Calculations on the reaction MoOCl4 → MoOCl3* + Cl* (opening one of the surface's Si-O bonds) on noncrystalline SiO₂ with a surface Si-CH₃ concentration of 4.1 per nm² (1.45 nm² surface unit cell) with r2SCAN+rVV10 (remark: this method missed its lab check on barriers; a higher saddle may lie on the way; may include the release of crowding strain; one patch of a glass that a learned potential made; the slab may have a lower form) yield a ΔE‡ (from the adsorbed state) of 1.34 eV and a transition-state level, with the zero of energy at the separated reactants of 0.75 eV. With HSE06-D3(BJ)//r2SCAN+rVV10, we obtain for the reaction GeH3* → GeH2* + H* (decomposition of an adsorbed fragment; the group's H moves to a surface Si atom that is three or more bonds from its site, and its Ge atom bonds to a surface Si atom that is bonded to its site) at the two atoms of one dimer (Si-GeH3 and Si-H) on otherwise clean Si(001)-2×1, strained by −1.5% in its plane (2.29 nm² cell) (remark: r2SCAN+rVV10 missed its lab check on barriers; a bare dimer is flat rather than buckled in some state; a lower path may exist; its electronic state is in doubt; other bonds change too; the path was followed in a higher electronic state) an activation energy E_a of 0.88 eV, a barrier for the reverse reaction of 0.88 eV and an E_a,overall (largest energy increase from any state to a later one) of 0.91 eV. With rev-vdW-DF2//r2SCAN+rVV10, we obtain for the reaction Si2H6(g) → SiH3* + SiH3* (dissociative adsorption) at the two atoms of one dimer (bare Si and bare Si) on H-passivated Si(001)-2×1, except at the reaction site, with a single subsurface Ge atom just below that site (surface cell area 2.36 nm²) (remark: r2SCAN+rVV10 missed its lab check on barriers) a transition-state energy relative to the adsorbed state of 0.42 eV, a ΔE‡ measured from the infinitely separated reactants of 0.00 eV, a barrier for the reverse reaction of 2.48 eV and an E_a,overall (largest energy increase from any state to a later one) of 0.42 eV. With HSE06-D3(BJ)//r2SCAN+rVV10, we obtain for the reaction NH2* + MeSO3H → O3SMe* + NH3 (MeSO3H = methanesulfonic acid) on a-Si₃N₄ with an areal density of 4.3 per nm² for NH₂ and 4.3 per nm² for NH (1.16 nm² surface unit cell) (remark: r2SCAN+rVV10 missed its lab check on barriers; its edge-sharing tetrahedra may be unusually reactive; one patch of a glass that a learned potential made; the slab has a lower form) a ΔE‡ (from the adsorbed state) of 0.53 eV, a transition-state level, with the zero of energy at the separated reactants of -0.64 eV and a largest step barrier relative to a minimum on the path of 0.68 eV.